DFT results

crystal & space group & case & theory & result \\
\hline
Li$_2$MnCoAs$_2$ & P$\bar{4}$m2, #115 & -1.2% biaxial strain in the (001) plane & MACE-MPA-0 (machine-learned potential) & strain energy E$_s$ 1.903 meV per atom; avg. in-plane stress (+ = tension) -1.750 GPa \\
MgCdCl4 & - & sheet, +4% uniaxial strain in its plane, at right angles to a shortest lattice vector & PET-OMAD-S+D3(BJ) (machine-learned potential) & strain energy E$_s$ 6.090 meV per atom; uniaxial stress as force per unit width (positive for tension) 1.211 N/m \\